Within DFT-r2SCAN, Co–Si–B metallic glass (67 at.% Co, 9 at.% Si and 24 at.% B) (remark: a learned potential made the glass) is found to have a density (d) of 7.800 g/cm³, a mean coordination of 11.8, an average bond length d$_{avg}$ of 2.375 Å and a formation energy of -0.0599 eV/atom.
Within r2SCAN+rVV10, amorphous Al56Si34Y10 oxide (remark: a learned potential made the glass) is found to have a density (d) of 3.100 g/cm³, a Young's modulus of elasticity of 108 GPa, a mean cationic coordination number ⟨CN⟩ of 4.47, an average bond length d$_{avg}$ of 1.814 Å and a formation energy of -3.18 eV/atom.
a-SnGeGaO$_{x}$ (Sn:Ge:Ga = 65:30:5) was studied in r2SCAN with HSE06's shift (remark: a learned potential made the glass), where its RI at 633 nm equals 1.995.
a-In-Zn-O (cation ratio In:Zn = 60:40) was studied in DFT-r2SCAN (remark: a learned potential made the glass), where its ε(0) equals 14.4.